Computed values

Within DFT-r2SCAN, Cu2HgGeSeS2Te (space group Cm) is found to have a ⟨dNN⟩ (Ge site, 4-fold coordination) of 2.386 angstrom.